Pd2Ge (P4/nmm), -2.4% biaxial strain in the (001) plane by SG4 => density of states within about 0.2 eV of the Fermi level 0.176 states/eV per atom, energy relative to the unstrained cell 15.87 meV/atom, mean in-plane stress, positive in tension -7.326 GPa
NiCuAl2 (P4/mmm) by TM => volume 12.2 Å³/atom
CsNaPo (P4/nmm) by vdW-DF-cx => volume 42.3 Å³/atom
ZnHg₂Cd₃Te₆ (No. 156), biaxially strained by +2.4% in the (0001) plane, cell otherwise fixed by HSE06 hybrid DFT => mean distance to the nearest neighbour 2.839 Å, shortest distance from Te to its first shell of neighbours 2.696 Å, longest distance from Te to its first shell of neighbours 2.878 Å
Ga₂Zn₂YNa (No. 164) by DFT (PBEsol) => formation energy -0.34 eV/atom
C₁₄H₁₂Cl₆Si₂ (No. 2) by rVV10 (remark: doubtful: the cell isn't fully relaxed) => electron effective mass 2.32 m_e
Mg₂SrAs₂O₈ (No. 148) by mBEEF => electron effective mass 0.46 m_e
AlFeRuTa (No. 216) by N12 (remark: without LO-TO splitting) => highest zone-center phonon 372 cm-1